In the lab, SnSe2 (P-3m1) shows an electron affinity of 5.18 eV (n-type). HSE06@PBE gives a sheet of 1T-SnSe2 in P-3m1 (1 layer) a CBM depth below vacuum of 5.03 eV.

DFT-PBEsol gives BaZnOS (100) in Cmcm (3.9 Å slab) a CBM depth below vacuum of 2.21 eV.

DFT-PBEsol predicts that NiAs-type MgTe (10-10) in P63/mmc (14.5 Å slab) has a CBM depth below vacuum of 4.39 eV.

revPBE predicts that δ-CsPbI3 (010) (4.8 Å slab) has a CBM depth below vacuum of 2.53 eV.

LAK gives the (11-20) surface of CdZnSeTe in P3m1 (8.5 Å film) a CBM depth below vacuum of 3.51 eV.

PBE+D3(BJ) predicts that a two-dimensional crystal of ZnPS3 in C2/m (1-layer-thick film) has a CBM depth below vacuum of 3.73 eV.

DFT-PBEsol gives M'-YTaO4 (010) in P2/c (10.8 Å slab) a CBM depth below vacuum of 3.49 eV.

rev-vdW-DF2 predicts that a two-dimensional crystal of indium iodide InI in Cmcm (3-layer stack) has a CBM depth below vacuum of 3.38 eV.

DFT (r2SCAN) predicts that pseudobrookite-type Ti3O5 (001) (5.0 Å slab) has a CBM depth below vacuum of 3.68 eV.

DFT (LDA) gives the (11-20) surface of AgBiS2 in R-3m (8.1 Å film) a CBM depth below vacuum of 4.23 eV.

DFT (LDA) predicts that a two-dimensional crystal of InGaSSe in P3m1 (4-layer stack) has a CBM depth below vacuum of 5.11 eV.

MS2 predicts that Li2MnO2F (010) in Cc (4.4 Å slab) has a CBM depth below vacuum of 3.57 eV.

PBE+D3(BJ) gives a sheet of PbSiAs2 in R3m (1 layer) (remark: doubtful) a CBM depth below vacuum of 3.56 eV.

HSEsol gives a two-dimensional crystal of Sn3GeS4Se4 (remark: doubtful) a CBM depth below vacuum of 5.51 eV.

DFT-PBEsol gives the (100) surface of TeSe in C2 (22.3 Å film) a CBM depth below vacuum of 4.84 eV.

hybrid DFT (HSE06) predicts that ordered Zr0.5Ti0.5O2 (100) in Pmn21 (5.8 Å slab) has a CBM depth below vacuum of 2.83 eV.